r²SCAN+rVV10 predicts that polar orthorhombic (Pca21) Hf0.5Zr0.5O2 with La on 3.12% of the cation sites and P on 3.12% of the cation sites (stress-free, one quasi-random Hf15Zr15LaPO64 cell) has an ECN of P of 4.0, an average length of bonds to P of 1.567 Å, an ECN of O of 3.2 and an average length of bonds to O of 2.098 Å.